Simulation summary

W3Zn2CdAl6 in Fmmm
functional: DFT-LDA
remark: doubtful: it includes the strain energy of another functional's geometry
energy of mixing from WZnAl2 and WCdAl2 in the I4/mmm structure: 12.61 meV/atom